DFT results

Task: estimate the PBE+U result for Ba₂FeIrO₆ (P3̄m1, trigonal).
Answer: maximum local spin moment 4.200 Bohr magnetons

Task: estimate the r2SCAN+D3(BJ)-ATM result for C₁₀H₂CuF₁₂O₄ (P1̄, triclinic).
Answer: maximum local spin moment 0.660 Bohr magnetons

Task: estimate the r²SCAN result for HfVO₄ (C2/m, monoclinic) (+2.4% biaxial strain in (001), no Poisson relaxation).
Answer: maximum local spin moment 1.027 Bohr magnetons, elastic strain energy 15.96 meV per atom and mean in-plane stress (negative in compression) 8.192 GPa

Q: What does EV93 give for Co₂NiMoO₆ (R3, rhombohedral)?
A: The maximum local spin moment is 2.056 Bohr magnetons.